Simulation summary

Bi$_3$SbTe$_6$ (space group R$\bar{3}$m, rhombohedral), Sn$_{\mathrm{Te}}$ defect, an ordered alloy, on the 6c site with 3 Bi neighbours at a mean 3.07 Å | DD-RSH-CAM | nearest-neighbor Sn-Te distance (charge state +4): 2.93 Å | off-center displacement of Sn (charge state +4): 1.26 Å | nearest-neighbor Sn-Te distance (charge state 0): 2.97 Å | off-center displacement of Sn (charge state 0): 0.74 Å | nearest-neighbor Sn-Bi distance (charge state -2): 3.08 Å | off-center displacement of Sn (charge state -2): 0.48 Å